Computed values

According to PBE0-D3(BJ)//ωB97X-D3(BJ), the gas-phase dissociative ionization e⁻ + V(NtBu)Cl3 → VCl3 + NtBu⁺ (rearranged) + 2 e⁻ (remark: not checked against measurements; the double hybrid and the other functionals disagree) has a thermochemical threshold energy at 0 K of 9.55 eV.

According to r2SCAN+rVV10, the band of the B-H stretch of BH bonded to B and Si (one mode per cell) at the reacting site after the step Si-H* + B2H6 → Si-B2H5* + H2 on Si(100)-(2×1):H with one H bonded to each Si of every dimer (1.2 nm² per periodic cell) (remark: not checked against measurements; the product may have lower forms) has an infrared intensity (per cell, field normal to the surface) of 9.9 km/mol.